First-principles data

At the PBEsol level, MnHgS<sub>2</sub> in P3m1 (on the lattice of CdHgS2) shows a net magnetic moment of 1.25 μB per atom.
According to PBEsol, Bi<sub>2</sub>O<sub>2</sub>Se in I4/mmm (+2.4% biaxial strain in the (110) plane) (remark: without LO-TO splitting) has a highest zone-center phonon frequency of 444 cm⁻¹.
At the AM05 level, NiCuAl2 in R3m shows a density of states within about 0.2 eV of the Fermi level of 0.465 states/eV per atom.
According to HSE06@PBE, Ga<sub>2</sub>PCl in Pmn2<sub>1</sub> has a computed band gap of 0.65 eV.
According to PBE, HfTiFe2H2 in Amm2 (+1.6% biaxial strain in the (001) plane) (remark: doubtful) has a largest spin moment on one atom of 0.124 μB.
According to PBEsol, ordered Sn<sub>0.3125</sub>Ge<sub>0.3125</sub>Si<sub>0.375</sub> in Cm (+0.75% biaxial strain in the (001) plane) has a volume of 25.3 Å³ per atom.
According to PBE, a two-dimensional (2D) nanosheet of InS (+1.6% uniaxial strain in its plane, at right angles to a shortest lattice vector) has a computed smallest direct gap of 1.955 eV.
According to PBE+D3(BJ), low quartz (SiO<sub>2</sub>) has an energy relative to the P3121 structure of 0.00 meV/atom.
At the HSE06@PBE level, cubic perovskite RbPbCl<sub>3</sub> in Pm-3m (at 0.5 GPa) shows a computed band gap of 2.52 eV.
According to r2SCAN, KCdAs in P4/nmm (on the lattice of KMnAs) has a computed band gap of 0.64 eV.
According to vdW-DF-C09, CrSSe in P2/m (remark: doubtful) has a density of states within about 0.2 eV of the Fermi level of 0.577 states/eV per atom.
According to optB88-vdW, Cs<sub>2</sub>PtH<sub>3</sub>F<sub>3</sub> in Fmm2 has a mean electron effective mass of 2.13 electron masses.
According to WC, ordered Hf<sub>0.5</sub>Zr<sub>0.5</sub>O<sub>2</sub> in P-4m2 has a computed smallest direct gap of 4.293 eV.
According to r²SCAN+rVV10, 2H delafossite CuInO<sub>2</sub> (-3.6% biaxial strain in the (0001) plane, other dimensions held) has a computed band gap of 0.89 eV.
According to MACE-MPA-0 (machine-learned potential), ordered Si<sub>0.5</sub>Ge<sub>0.3</sub>Sn<sub>0.2</sub> in R3m (-0.75% biaxial strain in the (0001) plane) has a volume of 23.6 Å³ per atom.
According to LDA, Fe in Fm-3m (remark: doubtful) has an elastic constant C44 of 284.3 GPa, a Poisson's ratio (Hill average) of 0.252, a longitudinal speed of sound in a polycrystal of 7.983 km/s, a transverse speed of sound in a polycrystal of 4.597 km/s and an elastic Debye temperature of 715.1 K. As measured, Fe (Im-3m) has a longitudinal speed of sound of 5960 m/s and a transverse speed of sound of 3224 m/s, or 3.224 km/s (293 K, soft iron). As measured, Fe (phase not stated) has a Debye temperature of 453 K (calorimetric, average over temperature range). As measured, Fe (α, bcc, Im-3m) has a Poisson's ratio of 0.28.